DFT results

compound; space group; functional; theoretical free-ion effective moment per f ion at 300 K [Bohr magnetons]
Dy5BS4; I4/m, no. 87; the free ion's multiplets; 10.6
Sm2Os2Al; Immm; the free ion's multiplets; 1.6